Simulation summary

[HSE06-D3(BJ)//r2SCAN+rVV10] AlN(0001), with NH2 on three in four of the top Al atoms and NH3 on the rest, carrying the product of Mo(CO)6 → Mo(CO)5* + CO, H2 adsorbed, 1.00 nm² cell (remark: not checked against measurements; the polar slab has an unscreened field): molecular adsorption energy (negative if bound) = -0.09 eV
[scalar-relativistic CCSD(T)] Al + Cu system (two neutral atoms in free space), lowest-energy state found, separate α and β spatial orbitals (remark: unlike r2SCAN's): number of excess majority-spin electrons at a distance of 1.4 Å = 0.00
[harmonic transition-state theory on RPBE//rev-vdW-DF2] elementary step CH3C(CH2)NC(CH3)NCCH3* → CH3CNC(CH3)NC(CH2)CH2* + H* on the Ni-terminated (100) surface of δ-Ni2Si (axes b < a < c): base-10 logarithm of the forward reaction rate constant in s⁻¹ at 200 °C = 4.2, base-10 logarithm of the forward reaction rate constant in s⁻¹ at 300 °C = 5.8, base-10 logarithm of the forward reaction rate constant in s⁻¹ at 400 °C = 6.8, base-10 logarithm of the per-site reverse rate constant in s⁻¹ at 300 °C and unit coverages = 8.4
[r2SCAN-D4//ωB97X-D3(BJ)] e + Al(NH2) → Al+ + NH2- + e (ion-pair production, gas phase) (remark: not checked against measurements): 0 K thermochemical threshold energy = 9.80 eV
[HSE06 on r2SCAN+rVV10 geometries] 2H-WSe2 (P63/mmc) with Ta on 4.17% of the W sites (6.7×10²⁰ cm⁻³), bulk layered crystal, periodic array of neutral dopants, at the undoped r2SCAN+rVV10 lattice, no spin-orbit coupling (remark: this method missed its lab check): optical mass for E ∥ c in the rigid-band model of the undoped crystal at matched hole density = 1.18 m0, conductivity effective mass perpendicular to c for the undoped host with rigid bands at the same hole concentration = 0.664 m0
[unimolecular rate theory on PBE0-D3(BJ)] gaseous Al(iPr-amd)I2, 10 Pa in 100 Pa of N2, iPr-amd: N,N'-diisopropylacetamidinate (remark: the same calculation in ωB97M-V missed its lab check on main-group rates): log10 of the upper-bound overall first-order rate of one-step unimolecular decomposition in s⁻¹ at 100 °C = -21.8, log10 of the upper-bound overall first-order rate of one-step unimolecular decomposition in s⁻¹ at 200 °C = -14.0, log10 of the upper-bound overall first-order rate of one-step unimolecular decomposition in s⁻¹ at 300 °C = -8.2, log10 of the upper-bound overall first-order rate of one-step unimolecular decomposition in s⁻¹ at 400 °C = -3.9, T at which k_uni,max = 0.01 s⁻¹ (upper bound, all one-step unimolecular decomposition channels) = 455 °C
[PBE0-D3(BJ)] gas-phase reaction TiCp(NMe2)3 + H2O → TiCp(NMe2)2(OH) + HNMe2 (remark: not checked against measurements): reaction enthalpy ΔHr at T = 298 K = -51.1 kJ mol⁻¹, ΔS(298 K, 1 bar) for the reaction = 24 J/(mol K)
[HSE] O vacancy in a stack of amorphous HfO2 and amorphous SiO2 between TiN(001) electrodes with 1.7 more O per nm², 2.0 Å from the electrode's outer plane at interface 2 (with the amorphous SiO2), at a site bonded to 1 Si + 1 Ti, 8.6×10¹³ per cm² (remark: one site in one model; not checked against measurements): defect formation energy at the electrode Fermi level, referenced to O2 molecules = 5.55 eV, energy cost of moving oxygen from this site to an interstitial site deep in the electrode (negative when favourable) = 7.19 eV, energy to transfer this site's O onto an already vacant N site of the electrode (negative if energetically favourable) = 1.57 eV, relocation energy of oxygen from this site to the nearest interface (negative if favorable) = 3.16 eV
[rev-vdW-DF2] H atom adsorbed on Mo(110) at a N precoverage of 6.8 nm⁻², periodic surface cell of 1.75 square nanometres: net Bader charge of the adsorbate = -0.41 e, work function shift upon adsorption = 0.00 eV, wavenumber of the stiffest harmonic adsorbate mode = 1234 1/cm
[GGA-PBEsol] interstitial O in a stack of amorphous HfO2 between TiN(001) electrodes with 5.2 more O per nm², 1.5 Å from the electrode's outer plane at interface 1, 8.6×10¹³ per cm² (remark: one site in one model; includes another atom's leaving its site): Bader electron transfer from the defect to the electrode = -1.46, Bader charge on O = -1.09 e
[PBE0-D3(BJ)/SMD//B3LYP-D4] Si–Ge scission by OH⁻(aq) in SiGe underneath its native oxide (cluster model: Si(OSiH3)3-GeH3), associative attack at 1 molar etchant, with 3 more water molecules included explicitly (remark: this method missed its lab check; the change with temperature is unreliable; ωB97M-V's barriers for Ge and SiGe are far above those from measured etch rates): log10 of the reaction rate per bond in 1/s from the Eyring equation at 80 °C with 1 M etchant = 3.5
[scalar-relativistic MP2] Sb + Hg system (two neutral atoms in free space), zero of energy at infinitely separated atoms, lowest electronic state obtained (remark: not checked against measurements): interaction energy at a separation of 0.9 Å = 546.0 eV, interaction energy at a separation of 1 Å = 348.9 eV, interaction energy at a separation of 1.1 Å = 224.5 eV, interaction energy at a separation of 1.2 Å = 145.5 eV, interaction energy at a separation of 1.3 Å = 94.01 eV, interaction energy at a separation of 1.4 Å = 60.94 eV
[RPBE//rev-vdW-DF2] Ni(CH3N(CH3)CH2C(CH3)O) adsorbed on Ni/Si-terminated NiSi(010) (axes b < a < c) (remark: the same calculation in rev-vdW-DF2 missed its lab check): formation energy with Ni(s), CH4(g), H2O(g), NH3(g) and H2(g) as reference species = 4.89 eV
[LAK with a full core hole on r2SCAN geometries] amorphous multicomponent oxide with In, Ga and Zn cations in a mole ratio of 4:2:3, O atom (neighbours Ga at 1.86 Å (which has 4 O), Ga at 1.90 Å (4 O), In at 2.18 Å (5 O); 2.46 Å from the defect) at an O vacancy (charge 0; the missing O was bonded to 3 In; nearest metals In at 1.6 Å, In at 2.0 Å, In at 2.2 Å, Ga at 3.0 Å and Zn at 3.2 Å), smeared by 1 eV, energy axis anchored to the peak position measured for ZnO (remark: not checked against measurements; a learned potential made the glass): O K-edge absorption intensity at the top of peak 1 of 3 (as a cross section) = 1.02 Mb, O K-edge absorption cross section at the 2nd of 3 peaks = 0.95 Mb, absolute height of the 3rd of 3 oxygen K-edge absorption peaks = 0.38 Mb
[r²SCAN] polar orthorhombic (Pca21) HfO2, (001) film at 0% biaxial strain, uniform polarization reversal with oxygen crossing the cation planes, through Pbcm (remark: the same calculation in r2SCAN+rVV10 missed its lab check; real films switch at far lower fields): intrinsic switching field from the maximum slope of the energy path, forward = 18.5 MV/cm, Ec (intrinsic, max. path slope, backward) = 18.6 MV/cm
[harmonic transition-state theory on rev-vdW-DF2] reaction Ru(C6H6)(chd)* → Ru(cyclo[CH2CHCHCHCHCH])(C6H6)* + H* on Ru(10-15), chd: 1,3-cyclohexadiene (remark: this method missed its lab check on barriers; DFT didn't follow the whole path): base-10 logarithm of the forward reaction rate constant in s⁻¹ at 200 °C = 8.7, base-10 logarithm of the forward reaction rate constant in s⁻¹ at 300 °C = 9.4, base-10 logarithm of the forward reaction rate constant in s⁻¹ at 400 °C = 9.9, base-10 logarithm of the per-site reverse rate constant in s⁻¹ at 300 °C and unit coverages = -9.1, base-10 logarithm of the reactive sticking coefficient at 300 °C = 0.0